Within r²SCAN, V2TaHfGe2 [P4mm, no. 99] is found to have a colour CIELAB (L*) of 78, a colour CIELAB (a*) of 1, a colour CIELAB (b*) of 2 and a colour CIELAB (C*) of 2. Within r²SCAN, PtIrY2Si4 [Amm2, no. 38] is found to have a colour CIELAB (L*) of 76, a colour CIELAB (a*) of -2, a colour CIELAB (b*) of 6 and a colour CIELAB (C*) of 7. MgSc2YN [P4/mmm, no. 123] was studied in r²SCAN, where its colour CIELAB (L*) equals 73, its colour CIELAB (a*) equals -1, its colour CIELAB (b*) equals 2 and its colour CIELAB (C*) equals 2. Within r²SCAN, AuBaGe [P-6m2, no. 187] is found to have a colour CIELAB (L*) of 81, a colour CIELAB (a*) of -11, a colour CIELAB (b*) of 17 and a colour CIELAB (C*) of 20. InAgPdY [F-43m, no. 216] was studied in r²SCAN, where its colour CIELAB (L*) equals 78, its colour CIELAB (a*) equals 5, its colour CIELAB (b*) equals 31 and its colour CIELAB (C*) equals 31. InCo3Sc4 [P4/mmm, no. 123] was studied in r²SCAN, where its colour CIELAB (L*) equals 73, its colour CIELAB (a*) equals -1, its colour CIELAB (b*) equals -4 and its colour CIELAB (C*) equals 4. Ba2Ge2Bi [Cmmm, no. 65] was studied in r2SCAN+rVV10, where its colour CIELAB (L*) equals 70, its colour CIELAB (a*) equals -1, its colour CIELAB (b*) equals -4 and its colour CIELAB (C*) equals 4. Within r²SCAN, La2RhPtGe4 [Amm2] is found to have a colour CIELAB (L*) of 73, a colour CIELAB (a*) of -1, a colour CIELAB (b*) of 3 and a colour CIELAB (C*) of 3.